## C14H16N2O6S2 [P21/c]
r2SCAN+rVV10 shifted to the HSE06 gap results
onset of direct absorption at 1 per μm: 3.27 eV
computed onset above band gap: 0.16 eV
onset of direct absorption at 10 per μm: 4.44 eV
direct absorption at 589 nm: 0.00 per μm
efficiency of an ideal solar cell 0.5 μm thick by direct absorption: 0.6 %

## C4H12AgNS5 [Cc, No. 9]
r2SCAN+rVV10 shifted to the HSE06 gap results
onset of direct absorption at 1 per μm: 2.84 eV
computed onset above band gap: 0.03 eV
onset of direct absorption at 10 per μm: 3.42 eV
direct absorption at 589 nm: 0.00 per μm
efficiency of an ideal solar cell 0.5 μm thick by direct absorption: 6.2 %

## NaBaCrF6 [P312, No. 149]
r2SCAN+U shifted to the HSE06 gap results
onset of direct absorption at 1 per μm: 6.09 eV
computed onset above band gap: 0.14 eV
onset of direct absorption at 10 per μm: 8.72 eV
direct absorption at 589 nm: 0.00 per μm
efficiency of an ideal solar cell 0.5 μm thick by direct absorption: 0.0 %

## C18H14N4 [P-1, No. 2]
r2SCAN+rVV10 shifted to the HSE06 gap results
onset of direct absorption at 1 per μm: 3.78 eV
computed onset above band gap: 0.05 eV
onset of direct absorption at 10 per μm: 3.79 eV
direct absorption at 589 nm: 0.00 per μm
efficiency of an ideal solar cell 0.5 μm thick by direct absorption: 0.3 %

## Bi2GeO5 [C2/c]
r2SCAN shifted to the HSE06 gap + SOC results
onset of direct absorption at 1 per μm: 3.48 eV
computed onset above band gap: 0.05 eV
onset of direct absorption at 10 per μm: 3.75 eV
direct absorption at 589 nm: 0.00 per μm
efficiency of an ideal solar cell 0.5 μm thick by direct absorption: 1.3 %

## Sr2VO3(PO4) [Cm]
r2SCAN shifted to the HSE06 gap results
onset of direct absorption at 1 per μm: 5.13 eV
computed onset above band gap: 0.14 eV
onset of direct absorption at 10 per μm: 5.34 eV
direct absorption at 589 nm: 0.00 per μm
efficiency of an ideal solar cell 0.5 μm thick by direct absorption: 0.0 %

## CuMgO2 [Cmme, No. 67]
r2SCAN shifted to the HSE06 gap results
onset of direct absorption at 1 per μm: 3.27 eV
computed onset above band gap: 0.24 eV
onset of direct absorption at 10 per μm: 3.47 eV
direct absorption at 589 nm: 0.00 per μm
efficiency of an ideal solar cell 0.5 μm thick by direct absorption: 2.4 %

## C14H9Cl2NO [P21, No. 4]
r2SCAN+rVV10 shifted to the HSE06 gap results
onset of direct absorption at 1 per μm: 4.59 eV
computed onset above band gap: 0.02 eV
onset of direct absorption at 10 per μm: 4.68 eV
direct absorption at 589 nm: 0.00 per μm
efficiency of an ideal solar cell 0.5 μm thick by direct absorption: 0.0 %

## InVMo2O8 [P-3m1, No. 164]
r2SCAN+U shifted to the HSE06 gap results
onset of direct absorption at 1 per μm: 2.80 eV
computed onset above band gap: 0.05 eV
onset of direct absorption at 10 per μm: 3.85 eV
direct absorption at 589 nm: 0.00 per μm
efficiency of an ideal solar cell 0.5 μm thick by direct absorption: 3.8 %

## Sr3HgBr8 [R-3m, No. 166]
r2SCAN+rVV10 shifted to the HSE06 gap results
onset of direct absorption at 1 per μm: 3.14 eV
computed onset above band gap: 0.36 eV
onset of direct absorption at 10 per μm: 3.93 eV
direct absorption at 589 nm: 0.00 per μm
efficiency of an ideal solar cell 0.5 μm thick by direct absorption: 3.7 %

## RbAsClF3 [P-1, No. 2]
r2SCAN shifted to the HSE06 gap results
onset of direct absorption at 1 per μm: 5.93 eV
computed onset above band gap: 0.09 eV
onset of direct absorption at 10 per μm: 5.93 eV
direct absorption at 589 nm: 0.00 per μm
efficiency of an ideal solar cell 0.5 μm thick by direct absorption: 0.0 %

## Fr2LiMnH6 [P-3m1]
r2SCAN shifted to the HSE06 gap results
onset of direct absorption at 1 per μm: 2.93 eV
computed onset above band gap: 0.17 eV
onset of direct absorption at 10 per μm: 5.58 eV
direct absorption at 589 nm: 0.00 per μm
efficiency of an ideal solar cell 0.5 μm thick by direct absorption: 3.1 %

## C3H4N6O2 [P21/c, No. 14]
r2SCAN+rVV10 shifted to the HSE06 gap results
onset of direct absorption at 1 per μm: 4.59 eV
computed onset above band gap: 0.00 eV
onset of direct absorption at 10 per μm: 4.64 eV
direct absorption at 589 nm: 0.00 per μm
efficiency of an ideal solar cell 0.5 μm thick by direct absorption: 0.0 %

## C11H8FNO [P-1, No. 2]
r2SCAN+rVV10 shifted to the HSE06 gap results
onset of direct absorption at 1 per μm: 3.52 eV
computed onset above band gap: 0.11 eV
onset of direct absorption at 10 per μm: 3.59 eV
direct absorption at 589 nm: 0.00 per μm
efficiency of an ideal solar cell 0.5 μm thick by direct absorption: 1.1 %

## silver hexafluorogermanate [P21/c, No. 14]
r2SCAN shifted to the HSE06 gap results
onset of direct absorption at 1 per μm: 4.88 eV
computed onset above band gap: 0.66 eV
onset of direct absorption at 10 per μm: 7.65 eV
direct absorption at 589 nm: 0.00 per μm
efficiency of an ideal solar cell 0.5 μm thick by direct absorption: 0.0 %

## C4H8Br4Si [P-421c, No. 114]
r2SCAN+rVV10 shifted to the HSE06 gap results
onset of direct absorption at 1 per μm: 5.54 eV
computed onset above band gap: 0.06 eV
onset of direct absorption at 10 per μm: 5.80 eV
direct absorption at 589 nm: 0.00 per μm
efficiency of an ideal solar cell 0.5 μm thick by direct absorption: 0.0 %